F6 Re1 Sr1 (R-3m, rhombohedral) was studied in AM05, where its maximum local spin moment equals 1.409 μB. Within TM, Co2 Cu8 Pt1 (C2/m, monoclinic) is found to have a computed E_gap of 0.00 eV. Fe1 O6 Sr2 Ta1 (P4/mmm, tetragonal) ((001) biaxial strain, ε = +2%) was studied in r²SCAN, where its lattice parameter a equals 4.040 Å, its unit-cell edge length c equals 7.985 Å, its D_calc equals 6.472 g/cm^3, its ⟨dNN⟩ equals 2.126 Å, its shortest center-to-vertex distance in the O coordination polyhedron equals 1.940 Å and its maximum first-shell O–neighbour separation r_max equals 2.052 Å. ordered Sn1.5Ge1.5C (R3m, rhombohedral) was studied in optB88-vdW, where its density of states within about 0.2 eV of the Fermi energy equals 0.322 states/eV per atom. Within BEEF-vdW, Sr2NiTeO6 (Immm) (spins parallel) is found to have a net spin moment of 0.20 μB per atom. Within r²SCAN, Ba3 Na1 O9 Ta2 (P-3m1, trigonal) (+3.6% [1-100]/[11-20] shear strain) is found to have a ⟨dNN⟩ of 2.162 Å, a shortest center-to-vertex distance in the Na coordination polyhedron of 2.236 Å and a maximum first-shell Na–neighbour separation r_max of 2.307 Å. Within SevenNet-l3i5 (machine-learned potential), Cr1 H6 Na3 (C2/m, monoclinic) ((001) biaxial strain, ε = -1.5%) is found to have a strain energy of 0.817 meV/atom and an average in-plane normal stress (+ tensile, − compressive) of -0.764 GPa. Fe2Ga (P-3m1) was studied in r²SCAN, where its volume per atom equals 12.4 Å³ per atom. Within LDA, Co2 Fe2 Sn1 (R-3m, rhombohedral) (remark: without LO-TO splitting) is found to have a highest optical phonon frequency at Γ of 267 cm^-1. CrN (I4/mmm) was studied in HSE (remark: doubtful), where its computed E_gap equals 1.05 eV. Within r²SCAN, Sn5Ge10Pb (P3m1) (+2% biaxial strain in the (0001) plane) is found to have a strain component in the direction normal to (0001) of -0.913 %. C10H24N2NiO6 (C2, monoclinic) (at 4 gigapascals) was studied in rVV10, where its min. optical phonon freq. at Γ (imag. as negative) equals -40.77 cm^-1.